When a surface O atom (bonded to Zn and Ga, and to Ta of the adsorbate; 0.6 Å below the adsorbate-free surface's top heavy atom) beside the adsorbed product of the step O-Ta(NMe2)4* + H2O → O-Ta(NMe2)3(OH)* + HNMe2 (earlier: Ta(NMe2)5 binds at O-H and loses NMe2 as HNMe2) on amorphous InGaZnO4 surface with OH at an areal density of 6.9 nm⁻² (surface coverage 0.86 nm⁻²) is calculated with r²SCAN ΔSCF on r²SCAN+rVV10 geometries (remark: its lab check passed, but had no case like this; one small patch, and a learned potential made the glass; the surface is metastable, as it has a lower form; the product may have lower forms), the O 1s binding energy (referenced to the vacuum level of the adsorbate-free surface, calibrated to one measured line) is 534.85 eV, the O 1s BE shift from the substrate signal is 0.31 eV, the initial-state part of BE(O 1s) − BE(substrate O 1s) is 0.02 eV and the final-state (screening) contribution to the O 1s binding energy shift from the substrate line is 0.29 eV.
We ran r²SCAN+rVV10 on vacancy-compensated Zn-doped Pca2₁ Hf0.5Zr0.5O2, Zn on 3.12% of cation sites and vacancies on 1.56% of O sites (biaxially strained (+2%) (111) film, single Zr16Hf15ZnO63 SQS, coherent polarization reversal through the tetragonal structure) (remark: not checked against measurements; the tetragonal structure is distorted) and found that its polarization reversal barrier is 31.5 meV per formula unit, its energy of the switched state referenced to the as-built state, dopants staying on the same sites is 5.6 meV per formula unit, its spontaneous polarisation along c, taken as half the switched charge is 43.6 μC/cm² and its out-of-plane spontaneous polarisation is 24.8 μC/cm².
We ran HSE06 on r²SCAN+rVV10 geometries on polar orthorhombic (Pca21) HfO2 with Ti on 6.25% of the cation sites ((001) film at 0% biaxial strain, one quasi-random Hf30Ti2O64 cell, uniform polarization reversal with oxygen crossing the cation planes, through Pbcm) and found that its calculated electronic band gap (at the transition state) is 4.72 eV.
When a gain peak (mostly the Si-O stretch of O bonded to Hf and Si) in the infrared difference spectrum (after less before, reacting groups only, field normal to the surface, 20 cm-1 line width) of the step O-Hf(C5H5)(NMe2)(OH)* + H2O → O-Hf(C5H5)(OH)2* + HNMe2 (earlier: HfCp(NMe2)3 binds at O-H and loses NMe2 as HNMe2, then H2O replaces the grafted group's NMe2 with OH, releasing HNMe2) on SiO2(101) (α-cristobalite, 4.9 single silanols/nm²) (cell covering 1.6 square nanometres) is calculated with r²SCAN+rVV10 (remark: not checked against measurements; the product may have lower forms), the height-matched single-line IR intensity gained per simulation cell is 270 km/mol.
We ran DFT-HSE06 on an O vacancy in amorphous In-Al-Zn oxide (In:Al:Zn = 3:1:2) (mean over sites) (remark: a learned potential made the glass; not checked against measurements; the RPA puts such levels lower in energy; some of its traps are shallow in r2SCAN, and may ionise in a larger cell) and found that its (+2/0) defect level below the bottom of the conduction band is -0.27 eV, its (+2/0) charge transition level below the conduction band minimum, after any downhill hop in each charge state is -0.44 eV and its (+2/0) level depth below E_C, both charge states fixed at one site is -0.06 eV.
When an O atom (bonded to 3 Ga; 2.59 Å from the defect) at an O vacancy holding one H (charge +1; as H on metal; the missing O was bonded to 2 In and 2 Ga; nearest metals In at 2.1 Å, Ga at 2.2 Å, Ga at 2.4 Å, In at 2.5 Å and Zn at 2.9 Å) in amorphous In-Ga-Zn oxide (In:Ga:Zn = 2:3:1) is calculated with HSE06 on r²SCAN geometries (remark: such values missed their lab check; a learned potential made the glass), the NQCC C_Q for ¹⁷O is 5.55 MHz.
We ran HSE06 (partly with r²SCAN force constants) + T-matrix and Boltzmann transport on Cr on C's site in 3C-SiC [F-43m] (charge +2, 2 unpaired electrons, Cr relaxed off the site, like an interstitial beside a vacancy, no free-carrier scattering, 1e20 defects/cm³) (remark: the same calculation in r2SCAN missed its lab check on dopants that give free carriers; leaves out scattering by the defect's spin or reorientation; may not be converged in the phonon mesh; from a small supercell, whose images affect the defect strongly; the force constants are rough) and found that its LTC at 300 K with the defect modelled solely by its mass difference ΔM is 299 W m-1 K-1.
When an O atom (bonded to 3 In and 1 Zn; 3.31 Å from the defect) at interstitial H (charge -1; as H on metal; nearest metals In at 1.9 Å, In at 2.0 Å, Zn at 2.8 Å, In at 2.9 Å and Zn at 3.1 Å) in amorphous InZnO_x (In/Zn = 1/2) is calculated with DFT-r2SCAN (remark: such values missed their lab check; a learned potential made the glass; usually not the lowest form at this charge), the NQCC C_Q for ¹⁷O is 2.16 MHz and the quadrupole asymmetry parameter η is 0.85.
When the intermediate in the aqueous cleavage of the Ta-O bond of TaO(OH)2-OTaO(OH)2 (a cluster model of Ta2O5) by NH3 (3 further explicit waters, etchant at 1 mol/L, a path on which the metal first binds the new group; at this point: with the bond whole and a new group other than water on the metal) is calculated with ωB97M-V/SMD//B3LYP-D4, the Wiberg bond order between the central Ta and the leaving O is 0.52.
When the reaction Ni(cyclo[CCHCHCHCH])(Cp)* → Ni(Cp)* + cyclo[CCHCHCHCH]* on Al/Ni-terminated NiAl(110) is calculated with harmonic transition-state theory on optB88-vdW//rev-vdW-DF2 (remark: the same calculation in rev-vdW-DF2 missed its lab check on barriers; an adsorbate's ring lies on the surface, and has nearly left its metal; the saddle has no imaginary mode on a rigid slab), the 200 °C forward rate constant, log10(k/s⁻¹) is 8.7, the 300 °C forward rate constant, log10(k/s⁻¹) is 9.4 and the 400 °C forward rate constant, log10(k/s⁻¹) is 9.8.
We ran HSE06 on r²SCAN+rVV10 geometries on Ta in place of Hf paired with N in place of O at the 180° domain wall on (100) in polar orthorhombic (Pca21) HfO2 (with the tetragonal pattern reversed and the polar layers in register, charge 0, defect at (0, 0, 0) and (0.25, -0.25, 0.25) of the non-polar parent's cell, 3-fold O site, one defect per 51 Å² of wall) (remark: not checked against measurements) and found that its magnitude of ΔE between the domains on either side of the wall is 0.002 eV.
We ran r²SCAN + one-dimensional multiphonon theory with HSE06 coupling on magnesium-site gold (AuMg) in rock-salt MgO (M_tot = 2 μ_B at q = +1, M_tot = 1 μ_B at q = 0) (remark: the spin is unsure; the carrier changes its orbital on the way; other routes probably dominate; such values missed their lab check badly, and real capture can be far faster) and found that its σ_p(T = 300 K) for direct multiphonon capture of a hole at a defect of charge 0 is 1.3e-21 cm².
We ran PBEsol ΔSCF on r²SCAN geometries on a boron–sulfur defect pair (BAl–SN) in wurtzite AlN [P63mc] (charge +1, atom: S with 1 B at 2.06 Å and 3 Al at 2.23 to 2.26 Å, part of the defect) (remark: such values missed their lab check, which had only other elements) and found that its S 2p core-level binding energy shift relative to substitutional S on the N site in charge state +1 is -0.10 eV.
We ran harmonic transition-state theory on r²SCAN+rVV10//rev-vdW-DF2 on the reaction SiH3Cl* → SiH2Cl* + H* on Si-terminated CoSi2(111) precovered with 0.7 iPr-dad per nm² (1.49 nm² cell, iPr-dad: 1,4-diisopropyl-1,4-diazabutadiene) (remark: the same calculation in rev-vdW-DF2 missed its lab check on clean surfaces' barriers; the saddle is mainly another motion than the bond's breaking; DFT didn't follow the whole path) and found that its 200 °C forward rate constant, log10(k/s⁻¹) is 9.8, its 300 °C forward rate constant, log10(k/s⁻¹) is 10.1, its 400 °C forward rate constant, log10(k/s⁻¹) is 10.4, its log10(k_rev/s⁻¹) at 300 °C, per site at unit coverages is -1.3 and its log10 of the reactive sticking coefficient at 300 °C, neglecting site blocking by the layer is -1.8.
When antipolar orthorhombic (Pbca) ZrO2 with Se on 6.25% of the anion sites (stress-free, Zr32O60Se4 cell) is calculated with DFT (LDA) (remark: not checked against measurements), the calculated electronic band gap (counting any defect levels) is 1.79 eV.
When Br adsorbed on clean Ir(100), coverage 6.8 nm⁻² (simulation cell with a 1.18 nm² cross-section parallel to the surface) is calculated with r²SCAN+rVV10, the N_broken (back bonds, per cell) is 0.
We ran r²SCAN ΔSCF on the O atom (of those within 4 Å) whose 1s level changes most at an O vacancy (charge 0) in amorphous phase of In-Ga-Zn-O with 2:1:1 cation stoichiometry (remark: not checked against measurements; a learned potential made the glass; some sites may ionize in a larger cell; some sites include a lasting rearrangement of the glass) and found that its site-averaged O 1s CLS in 3-fold indium coordination (3 sites, site BE minus mean O BE in the defect-free film) is -0.30 eV, its ΔBE(O 1s) vs. the defect-free film's O mean, avg. of the 3 sites bonded to 3 In + 1 Zn is -0.10 eV, its site-averaged O 1s CLS in 4-fold indium coordination (3 sites, site BE minus mean O BE in the defect-free film) is 0.07 eV and its mean O 1s binding energy of the 3 sites bound to 1 In, 1 Ga and 2 Zn minus that of all O atoms in the defect-free film is 0.14 eV.
When molybdenum-site gold (AuMo) in 2H-MoSe2 [P63/mmc] is calculated with r²SCAN+rVV10, the QTAIM charge of the Au atom with the defect in the +1 charge state is 0.03 e, the QTAIM charge of the Au atom with the defect in the 0 charge state is 0.03 e and the QTAIM charge of the Au atom with the defect in the -1 charge state is 0.04 e.
We ran r²SCAN+rVV10 on rescaled rev-vdW-DF2 geometries on interstitial O in the Ru(10-10) subsurface (most favorable subsurface site in the 2.15–4.3 Å depth range for the most weakly adsorbed atom at a coverage of 10.1 O atoms per nm² (7 per supercell), the rest left on the surface) (remark: the same calculation in rev-vdW-DF2 missed its lab check on pure metals; metastable, as a structure with another adatom moved lies lower) and found that its relative energy (on-surface oxygen taken as zero) is 3.12 eV.
When a surface Al atom (bonded to 4 O; 2.2 Å below the adsorbate-free surface's top heavy atom) beside intact adsorbed pyridine on clean amorphous Al2O3 surface (surface coverage 0.90 nm⁻²) is calculated with PBEsol ΔSCF on r²SCAN+rVV10 geometries (remark: one small patch, and a learned potential made the glass; its calibration, in a metal, may not carry over; a bond of the surface opens), the Al 2p3/2 binding energy (referenced to the vacuum level of the adsorbate-free surface, calibrated to one measured line) is 80.13 eV.
When Ir migration by the vacancy mechanism in Pd2Si [P-62m] (on Pd's site, paired with a vacancy of Pd) is calculated with DFT-r2SCAN, the Bader atomic charge of iridium in the transition-state configuration is -1.18 e, the magnetic moment of Ir at the transition state is 0 Bohr magnetons, the transition-state relaxation volume is -2.5 Å^3, the shortest Ir-Si interatomic distance at the saddle point is 2.29 Å and the shortest Ir-Pd interatomic distance at the saddle point is 2.78 Å.
When the reaction NH3(g) + Cl* → NH2* + HCl(g) (exchange with a surface group; the molecule's H atom bonds to the surface group's Cl atom, and the rest of the molecule stays on the surface) at a surface Ga atom on otherwise clean GaN(11-20) (a neighbouring N bears H, 1.14 nm² cell) is calculated with r²SCAN+rVV10 (remark: not checked against measurements; no saddle was found; the barrier may be largely the molecule's release from another site), the E_a (from the adsorbed state) is 2.94 eV.
We ran r²SCAN ΔSCF on r²SCAN+rVV10 geometries on an Al atom (in AlCl2; bonded to 2 Cl, and to F and O of the surface) of reacted AlCl3 (split into AlCl2 (on F and O) and Cl (on Zn)) on fluorinated wurtzite ZnO(10-10) with 11.9 F per nm² (surface coverage 0.75 nm⁻²) (remark: not checked against measurements; the surface is metastable, as it has a lower form; other products may be lower) and found that its Al 2p3/2 binding energy shift relative to Al bonded to 3 Cl in gas-phase AlCl3 is -1.38 eV, its Al 2p3/2 initial-state shift vs. Al bound to 3 Cl in AlCl3(g) is -0.30 eV and its electronic relaxation part of the aluminum 2p3/2 XPS shift, referenced to Al attached to 3 Cl in AlCl3 vapour is -1.08 eV.
When an O atom (bonded to 4 In; 3.38 Å from the defect) at an O vacancy (charge +2; the missing O was bonded to 4 In; nearest metals In at 2.1 Å, In at 2.3 Å, In at 2.6 Å, In at 2.7 Å and In at 3.3 Å) in amorphous form of In2O3 is calculated with LAK on r²SCAN geometries (remark: such values missed their lab check; a learned potential made the glass; the sign means little, as η is near 1), the NQCC C_Q for ¹⁷O is 1.16 MHz.
We ran LDA on r²SCAN+rVV10 geometries on a short-circuited W(110)/Hf0.5Zr0.5O2(001)/W(110) capacitor with a polar Pca2_1 film (8-cation-plane ordered-alloy film, bcc W electrodes strained to the film's in-plane lattice, abrupt monodomain model, P referenced to cubic fluorite, top electrode's interfacial plane replaced by Mo) (remark: not checked against measurements) and found that its difference in average electron barrier height of the two interfaces (polarization up minus down) is -0.23 eV and its [E(P↑) − E(P↓)]/A is 0.13 J/m².
We ran DFT-PBEsol on a single magnesium atom on the (111) face of copper (remark: the same calculation in r2SCAN+rVV10 missed its lab check on barriers) and found that its activation energy for adatom hopping along the easiest direction is 0.023 eV.
We ran DFT-HSE06 on an O vacancy with added NH near the a-HfO2/a-In2O3 interface (5.4 angstroms inside the HfO2 (amorphous) from interface 1) (remark: one site in one model; the passivant doesn't stay bonded at the defect; includes a wider rearrangement of the stack; an unsure charge correction; its depth differs with its charge; this method missed its lab check) and found that its trap energy E_T − E_V for the +6/+4 transition, with respect to the a-In2O3 valence band is 1.59 eV, its trap energy E_T − E_V for the +6/0 transition, with respect to the a-In2O3 valence band is 1.51 eV and its trap energy E_T − E_V for the +4/0 transition, with respect to the a-In2O3 valence band is 1.46 eV.
We ran r²SCAN+rVV10//rev-vdW-DF2 on CH2CCHCCH(ads) on the mixed Sc–Si termination of ScSi(010) (unit cell edges c < a < b) (remark: the same calculation in rev-vdW-DF2 missed its lab check) and found that its adsorption energy ΔE_ads (exothermic negative) is -3.81 eV and its E_f (vs. CH4(g), H2(g)) is 6.52 eV.
We ran r²SCAN+rVV10//rev-vdW-DF2 on the BHI2 adsorbate on Mo(111) (remark: the same calculation in rev-vdW-DF2 missed its lab check on binding energies; some starts fell apart, so it may be short-lived) and found that its free energy of adsorption with harmonic vibrational contributions at 200 °C and 10 Pa is -0.26 eV, its free energy of adsorption with harmonic vibrational contributions at 300 °C and 10 Pa is 0.00 eV and its free energy of adsorption with harmonic vibrational contributions at 400 °C and 10 Pa is 0.24 eV.
When an O atom (neighbours Ga at 1.88 Å (which has 4 O), Ga at 1.94 Å (4 O), In at 2.23 Å (6 O), In at 2.31 Å (6 O)) in amorphous In-Ga oxide (In:Ga = 1:2) (defect-free, quenched sample 3, 1 eV broadening, energy scale calibrated to ZnO's measured peak) is calculated with LAK with a full core hole on r²SCAN geometries (remark: not checked against measurements; a learned potential made the glass), the peak absorption cross section at the oxygen K edge (1st peak out of 2) is 1.43 Mb and the O K-edge XANES peak height (absolute cross section, 2nd of 2 peaks) is 0.98 Mb.
We ran HSE06 (partly with r²SCAN force constants) + T-matrix and Boltzmann transport on a cobalt interstitial defect (Co_i) in cubic AsB (charge state +1, 2 unpaired electrons, free-carrier scattering neglected, defect concentration 1 × 10²⁰ cm⁻³) (remark: the same calculation in r2SCAN missed its lab check on dopants that give free carriers; leaves out scattering by the defect's spin or reorientation; from a small supercell, whose images affect the defect strongly) and found that its k_L (T = 200 K) is 226 W m-1 K-1, its k_L (T = 400 K) is 129 W m-1 K-1 and its k_L (T = 600 K) is 101 W m-1 K-1.
We ran LAK on r²SCAN geometries on an O atom (neighbours Ga at 1.85 Å (which has 4 O), Ga at 1.85 Å (4 O), Ga at 1.92 Å (3 O); 3.68 Å from the defect) at an O vacancy holding one H (charge 0; as H on metal; the missing O was bonded to 3 Ga; nearest metals Ga at 1.8 Å, Ga at 2.3 Å, Ga at 2.8 Å, Ga at 3.1 Å and Ga at 3.6 Å) in amorphous form of Ga2O3 (remark: not checked against measurements; a learned potential made the glass; this form is never the stable one in HSE06) and found that its ¹⁷O isotropic hfcc is -169 MHz, its smallest-magnitude principal component of the oxygen-17 hyperfine interaction is -159 MHz, its principal value of A(¹⁷O) with the second-largest magnitude is -160 MHz and its principal value of A(¹⁷O) with the largest magnitude is -189 MHz.